compound  symmetry  case  method  remark  mean electron effective mass [electron masses]
MoS3  Pnma, No. 62  -  LDA  -  1.02
Cs4CdSc2Cl12  R-3m  +3.38% shear strain between [11-20] and [1-100]  HSE06  doubtful  2.06
YSc3In2N6  Amm2  -  vdW-DF-cx  -  0.38
GaAsO4  P21/c, No. 14  -  rSCAN  -  0.28
Na2YLaTe4  P2/m  -  HSE06  doubtful  0.44
Y2Se3  P-3m1  +2.25% shear strain between [1-100] and [0001]  HSE06  doubtful  0.37
PbCaK2I6  Fm-3m, No. 225  -  PBEsol  -  0.32
GaBN2  P-6m2  at 3 GPa  r2SCAN+D3(BJ)  -  0.48
C8H6N2O2Se4  P-1  -  r2SCAN+D3(BJ)-ATM  doubtful  0.70
beta-V2O5  -  [010] axis strained uniaxially by +1%  rev-vdW-DF2  doubtful  1.06
C12H12F12  P-1, No. 2  -  rVV10  -  2.46
Pb7S3SeTe3  R3m, No. 160  -  r²SCAN  -  0.26